{"formula": "Ti2FeRu4RhB2", "sg": "No. 10", "xc": "r²SCAN", "ρ_calc [g cm⁻³]": 9.13, "energy above the lowest-energy combination of other phases [meV per atom]": -13, "cohesive energy per atom [eV/atom]": 6.29, "Fermi-level density of states [per eV per atom]": 0.38}
{"formula": "ordered Sr0.2Ca0.8O", "sg": "No. 12", "xc": "QSGW with the vertex", "bandgap Eg (QSGW + vertex) [eV]": 7.53, "vertex-corrected QSGW direct band gap [eV]": 7.87}
{"formula": "AgZn2Al", "sg": "No. 166", "xc": "r2SCAN+rVV10", "bulk modulus [GPa]": 101}
{"formula": "GeSi2S6", "sg": "No. 122", "case": "(110) face", "xc": "r2SCAN+rVV10", "remark": "about 0.7 eV more on a face of like energy", "semi-local DFT ionization potential (IP) [eV]": 6.79, "electron affinity (semilocal DFT) [eV]": 3.69}